{"compound": "Cu2ZnGeTe4", "space_group": "I-42m", "system": "+0.75% strain applied along the [100] axis", "method": "PET-MAD-S 1.6 (machine-learned potential)", "remark": "without LO-TO splitting", "highest-frequency Γ mode without LO–TO splitting [cm-1]": 218}
{"compound": "Hf3C2N", "space_group": "P-3m1", "method": "DFT-PBEsol", "remark": "without LO-TO splitting", "highest-frequency Γ mode without LO–TO splitting [cm-1]": 658}